Simulation summary

ZrSnS2Se2 in #12, freestanding sheet, 3-layer
functional: r²SCAN+rVV10
ionization energy: 6.5 eV

Cs2CaCl2I2 (100) in #139, d_slab = 13.5 Å
functional: HSE03
ionization energy: 5.8 eV

ThNI (thorium nitride iodide), freestanding sheet
functional: HISS+SOC
ionization energy: 6.7 eV

tetragonal silver tetraiodocadmate (101) in #121, d_slab = 22.7 Å
functional: HISS
ionization energy: 7.1 eV

InGaAsSb (110) in #17, d_slab = 8.6 Å
functional: HSE12+SOC
ionization energy: 5.2 eV

Al2Se5 in #12, freestanding sheet, 2-layer
functional: rVV10
ionization energy: 5.5 eV

In3GaAlSb5 (100) in #44, d_slab = 4.5 Å
functional: r²SCAN
ionization energy: 5.0 eV

NaGaO2 (sodium metagallate), (010) slab, thickness ~7 Å, K replacing the outermost Na atoms
functional: HSE06
ionization energy: 5.9 eV